[r2SCAN] L12 FePd3 (Pm-3m): cell parameter a = 3.860 angstrom, ρ = 10.83 g/cc, mean nearest-neighbor separation = 2.730 angstrom, shortest Pd–neighbor distance in the first coordination shell = 2.730 angstrom, d_max from Pd to its first coordination shell = 2.730 angstrom [measured: a = 3.851 Å (cP4, L1_2 type)]
[HSE06] HfW3C2As2 (P3m1): mean density of states in a window of roughly ±0.2 eV centred on EF = 0.366 states/eV per atom